First-principles data

transition-state theory on ωB97M-V//r²SCAN+rVV10 run on amorphous TiO2 surface bearing 4.1 OH groups per nm², reaction [C5H7O2]* + Ru(tmm)(CO)3 → [C5H7O2]Ru(tmm)(CO)2* + CO (Ru(tmm)(CO)3 = tricarbonyl(trimethylenemethane)ruthenium) at a full inhibitor layer of acetylacetone (enol) (bound by Hacac + OH* → C5H7O2* + H2O; 2.0 per nm²), less one molecule per cell,, at a gas pressure of 10 Pa, in a 1.46 nm² simulation cell (remark: not checked against measurements; an unconfirmed saddle; one patch of a glass that a learned potential made; with estimated vibrations) finished: log10 of the rate constant of the reaction from the adsorbed state in s⁻¹ (250 °C) = -5.4
RPBE run on NiAs-type SnCu (remark: not checked against measurements) finished: ballistic conductance per area (across the (0001) plane) = 0.793 ×10¹⁵ S/m², ballistic conductance per area (across the (10-10) plane) = 0.835 ×10¹⁵ S/m², ballistic conductance per area (across the (11-20) plane) = 0.842 ×10¹⁵ S/m², ballistic conductance per area (across the (10-11) plane) = 0.807 ×10¹⁵ S/m², ballistic conductance per area (mean over all planes) = 0.808 ×10¹⁵ S/m²